DFT results

MoWC (P3m1) by PBEsol => resistivity times mean free path, ρλ (mean over directions) 7.710 10⁻¹⁶ Ω m², resistivity times mean free path, ρλ (in the basal plane) 8.801 10⁻¹⁶ Ω m², resistivity times mean free path, ρλ (along c) 6.178 10⁻¹⁶ Ω m², Poisson's ratio (Hill average) 0.277, longitudinal speed of sound in a polycrystal 6.376 km/s, transverse speed of sound in a polycrystal 3.542 km/s